Q: What does PBEsol on HSE06 geometries give for Hf_Al-Ge_Al in 2H-aluminum nitride (charge -1, spin 1/2, about Cs symmetry, nucleus: Al with 4 N at 1.86 to 1.90 Å, 3.33 Å from the atom with the most spin, mean of 2 alike) (remark: the sign means little, as η is near 1)?
A: The aluminum-27 nuclear quadrupole coupling eQV_zz/h is 1.84 MHz.